With r²SCAN, we obtain for ThHf₂Fe₉ (space group R3m, No. 160) an E_form of -0.06 eV/atom.

Calculations on ZnFeIn₂Ga₂O₇N (space group P3m1, No. 156) with r²SCAN+U yield an E_form of -1.69 eV/atom.

Calculations on CrSiTeO₇ (space group P1̄, No. 2) with r²SCAN+rVV10 yield an E_form of -1.95 eV/atom.

With r²SCAN+U, we obtain for Fe₂MoO₆ (space group Cc, No. 9) an E_form of -1.74 eV/atom.

With r²SCAN+rVV10, we obtain for InGaS (space group P21/c) an E_form of -0.50 eV/atom.

Calculations on NiTi₂NbN₅ (space group Cm, No. 8) with r²SCAN yield an E_form of -1.10 eV/atom.

Calculations on FeAlO₃ (space group R3c, No. 161) with r²SCAN yield an E_form of -2.46 eV/atom.

Calculations on TaZn (space group P6₃/mmc, No. 194) with r²SCAN yield an E_form of -0.15 eV/atom.

Calculations on Ba3RuP3 (space group C2/m) with r²SCAN yield an E_form of -1.09 eV/atom.

With HSEsol, we obtain for AgCuFe2Se4 (space group I-4) an E_form of -0.39 eV/atom.

With r²SCAN, we obtain for ordered Zr₀.₅Ti₀.₅O (space group P6̄, No. 174) an E_form of -2.81 eV/atom.

With r²SCAN+U, we obtain for BaNiInO4 (space group Pmmn) an E_form of -1.85 eV/atom.

With r²SCAN+U, we obtain for In₂CrO₅ (space group Pnma, No. 62) an E_form of -1.95 eV/atom.

With r²SCAN, we obtain for Sr₂TaWO₆ (space group I4/m, No. 87) an E_form of -2.88 eV/atom.

With r²SCAN+rVV10, we obtain for MnCuZnP2 (space group P2/m) an E_form of -0.25 eV/atom.

Calculations on 1T-HfTe₂ (space group P3̄m1, No. 164) with r²SCAN+D4 yield an E_form of -0.99 eV/atom.

With r²SCAN+U, we obtain for NiGaF₅ (space group Immm, No. 71) an E_form of -2.56 eV/atom.

With r²SCAN+rVV10, we obtain for ZnNiSb₂S₅ (space group P2₁/c, No. 14) an E_form of -0.45 eV/atom.

Calculations on La2NI3 (space group Cmme) with vdW-DF-cx yield an E_form of -1.62 eV/atom.

Calculations on Ga₃WN₅ (space group Cmc2₁, No. 36) with r²SCAN yield an E_form of -0.49 eV/atom.

With r²SCAN+rVV10, we obtain for GeV₂Se₅ (space group P1̄, No. 2) an E_form of -0.66 eV/atom.

Calculations on SrGa₂Sn₃ (space group P6₅22, No. 179) with r²SCAN yield an E_form of -0.34 eV/atom.

Calculations on CdFe₂Mo₂O₁₀ (space group P2₁/c, No. 14) with r²SCAN+U yield an E_form of -1.75 eV/atom.

With r²SCAN+U, we obtain for Al₂Mo₄O₉ (space group P3̄c1, No. 165) an E_form of -2.39 eV/atom.

Calculations on LaTi₂N₃ (space group I4/mmm, No. 139) with r²SCAN yield an E_form of -1.57 eV/atom.

Calculations on VTcO₄ (space group I4₁md, No. 109) with r²SCAN yield an E_form of -2.17 eV/atom.

Calculations on Cs₂FeO₄ (space group Pnma, No. 62) with r²SCAN+U yield an E_form of -1.42 eV/atom.

With r²SCAN, we obtain for MoRu₄₀Si₃₉ (space group I4/m, No. 87) an E_form of -0.62 eV/atom.

Calculations on SrSn2O5 (space group Pbam) with r²SCAN yield an E_form of -2.23 eV/atom.

Calculations on Sr3YFeN4 (space group P21/m) with r²SCAN yield an E_form of -1.00 eV/atom.

Calculations on BiIr2O7 (space group Pca21) with r²SCAN+rVV10 yield an E_form of -0.92 eV/atom.

Calculations on Sr2AlRuO6 (space group Fm-3m) with r²SCAN yield an E_form of -2.62 eV/atom.